Calculated properties

- the gas-phase dissociative electron attachment e⁻ + GeCl2(OH)2 → GeCl2(OH) + OH⁻: PBE0-D3(BJ)//ωB97X-D3(BJ) (remark: not checked against measurements) thermochemical onset at 0 K 2.50 eV
- gas-phase dissociative ionization e⁻ + InMe3(PMe3) → InMe3 + PMe3⁺ + 2 e⁻: B2GP-PLYP-D3(BJ)//ωB97X-D3(BJ) (remark: not checked against measurements) thermochemical onset at 0 K 8.49 eV
- the gas-phase dissociative electron attachment e⁻ + ZnMeEt → ZnEt⁻ + CH3: B2GP-PLYP-D3(BJ)//ωB97X-D3(BJ) (remark: not checked against measurements) thermochemical onset at 0 K 2.29 eV
- Hf(OH)⁺ + Cl + 2e⁻ channel in electron ionization of gaseous HfCl(OH): CCSD(T)//ωB97X-D3(BJ) (remark: not checked against measurements; the spin-orbit correction may lower a closed shell slightly too much) thermochemical onset at 0 K 11.69 eV
- gas-phase ion-pair formation e⁻ + AlMe2Ph → AlMePh⁺ + CH3⁻ + e⁻: r²SCAN-D4//ωB97X-D3(BJ) (remark: not checked against measurements) thermochemical onset at 0 K 9.59 eV
- gas-phase dissociative ionization e⁻ + Ru(PMe3) → Ru⁺ + PMe3 + 2 e⁻: PBE0-D3(BJ)//ωB97X-D3(BJ) (remark: not checked against measurements; an atom's spin-orbit lowering may be too small) thermochemical onset at 0 K 8.78 eV
- the gas-phase dissociative ionization e⁻ + RuH(CO) → Ru(CO)⁺ + H + 2 e⁻: ωB97M-V//ωB97X-D3(BJ) (remark: not checked against measurements) thermochemical onset at 0 K 10.19 eV
- the gas-phase dissociative ionization e⁻ + Al(tBu)3 → Al(tBu)2 + tBu⁺ + 2 e⁻: B2GP-PLYP-D3(BJ)//ωB97X-D3(BJ) (remark: not checked against measurements) thermochemical onset at 0 K 9.50 eV
- process e⁻ + HfF3(NH2) → HfF3 + NH2⁻ (dissociative attachment, gas phase): r²SCAN-D4//ωB97X-D3(BJ) (remark: not checked against measurements) thermochemical onset at 0 K 3.93 eV
- gas-phase CF2Br⁺ production via e⁻ + C2F5Br → CF2Br⁺ + CF3 + 2e⁻, parent molecule: bromopentafluoroethane: ωB97M-V//ωB97X-D3(BJ) thermochemical onset at 0 K 12.26 eV
- the gas-phase dissociative electron attachment e⁻ + AlMeI → AlI⁻ + CH3: B2GP-PLYP-D3(BJ)//ωB97X-D3(BJ) (remark: not checked against measurements) thermochemical onset at 0 K 1.07 eV
- gas-phase ion-pair formation e⁻ + IrH(chd) → IrH⁻ + chd⁺ + e⁻, chd: 1,3-cyclohexadiene: r²SCAN-D4//ωB97X-D3(BJ) (remark: not checked against measurements) thermochemical onset at 0 K 9.67 eV
- the gas-phase dissociative ionization e⁻ + Ta(NtBu)(NH2)2 → Ta(NH2)2⁺ + NtBu + 2 e⁻: r²SCAN-D4//ωB97X-D3(BJ) (remark: not checked against measurements; a ground state's spin is unsure) thermochemical onset at 0 K 12.22 eV
- gas-phase DEA reaction GaCl2(OSiH3) + e⁻ → GaCl(OSiH3)⁻ + Cl: PBE0-D3(BJ)//ωB97X-D3(BJ) (remark: not checked against measurements) thermochemical onset at 0 K 1.21 eV
- dissociative ionization of gaseous AlFCl2 into AlCl2 + F⁺ + 2 e⁻ by electron impact: B2GP-PLYP-D3(BJ)//ωB97X-D3(BJ) (remark: not checked against measurements) thermochemical onset at 0 K 23.92 eV
- the gas-phase dissociative ionization e⁻ + nBuNH2 → CH3CH2CH2CHNH2⁺ + H + 2 e⁻, parent molecule: butylamine: B2GP-PLYP-D3(BJ)//ωB97X-D3(BJ) (remark: this method's mean absolute error is over its lab check's limit) thermochemical onset at 0 K 9.26 eV